Calculated properties

rev-vdW-DF2//r2SCAN+rVV10 predicts that the reaction H* + H* → H2(g) (recombinative desorption) at neighbouring atoms of two dimers in one row (Si-H and Si-H) on otherwise clean Si(001)-2×1 with one Ga atom at the nearest like top-layer site not bonded to the site (2.36 nm² supercell) (remark: not checked against measurements; a bare dimer is flat rather than buckled in some state) has a reaction energy with products at infinite separation of 1.51 eV and a ΔE_r to the adsorbed product state, prior to desorption of 1.97 eV.
RPBE//rev-vdW-DF2 predicts that the reaction Ir(hfac)* → Ir(CF3C(O)CC(CF3)O)* + H* on Ir(111) (hfac: hexafluoroacetylacetonate) (remark: this method puts whole depositions too far uphill) has a ΔE_rxn (species adsorbed separately) of 1.36 eV.